## GeSSe [P3m1]
PBEsol+D3(BJ) results
incompressibility: 49 GPa

## Mo2W [No. 69]
AM05 results
density of states within about 0.4 eV of the Fermi energy: 0.592 states/eV per atom

## MoS2, sheet, two layers, turned 180°, S over a hollow
LDA results
binding energy per unit area between the two layers: 0.332 J m-2

## Sc2TaNbRu4 [P4/mmm], 1 + 1 superlattice
SevenNet-l3i5 (machine-learned potential) results
G_Hill: 51.37 GPa
Young's modulus (Voigt–Reuss–Hill average): 141.8 GPa
VRH Poisson's ratio: 0.380
longitudinal wave velocity of the polycrystalline aggregate: 5.187 km/s
polycrystalline transverse sound velocity: 2.285 km/s
Debye temperature derived from elastic moduli: 303.5 K

## CaLaPbSn5 [No. 47], (2+2) SL
PBEsol results
cell volume per atom: 27 Å3/atom

## Co3Si2 [No. 187]
PBE results
remark: doubtful: it includes the strain energy of another functional's geometry
heat of formation: -0.3 eV atom⁻¹

## scandium orthoaluminate [No. 221]
SevenNet-l3i5 (machine-learned potential) results
G_Hill: 111.6 GPa
Young's modulus (Voigt–Reuss–Hill average): 286.1 GPa
C11: 353.2 GPa
C12: 151.3 GPa
C44: 119.4 GPa
frequency of the highest optical mode at Γ in the computed cell: 816.2 cm⁻¹
experiment: ScAlO3 (perovskite, Pnma): shear modulus = 140 GPa (isotropic aggregate)

## GeNi2SiTi2 [No. 160], (1+1) SL
PBEsol results
heat of formation: -0.8 eV atom⁻¹